DFT results

We ran ωB97M-V/SMD//B3LYP-D4 on the first intermediate species in the splitting of the Ga–Sb linkage of GaCl₂(H₂O)–SbH₂ (a molecular cluster model of GaSb) by H₃PO₄ attack in water (3 further explicit waters, etchant at 1 mol/L, a path on which the metal first binds the new group; at this point: with the bond whole and a new group other than water on the metal) and found that its bond order (Wiberg) of the Ga–Sb linkage to the departing fragment is 0.99, its charge of the central Ga in Knizia's intrinsic atomic orbital scheme is 0.64 e and its IAO charge on the leaving Sb is 0.19 e.